First-principles data

Crystal	Symmetry	System	Theory	Result
Ti$_2$GaAs$_3$	P$\bar{6}$m2	-	DFT (PBE)	DOS near E$_F$ (about ±0.4 eV) 0.502 states/eV per atom
TiSnS$_4$	P2/m	bismuth on the titanium site (Bi$_{\mathrm{Ti}}$), 1 in 4	PBE+D3(BJ)	DOS near E$_F$ (about ±0.4 eV) 0.240 states/eV per atom
Be$_3$MnCoZn$_3$	P$\bar{4}$m2	-	DFT (PBE)	DOS near E$_F$ (about ±0.4 eV) 0.479 states/eV per atom; degree of spin polarisation around E$_F$ 3.13 %; max. atomic spin moment m$_s$ 1.957 Bohr magnetons
ZrTaC$_2$	R$\bar{3}$m	neutral zirconium-on-tantalum antisite (Zr$_{\mathrm{Ta}}$), 28-atom cell	DFT (PBE)	DOS near E$_F$ (about ±0.4 eV) 0.270 states/eV per atom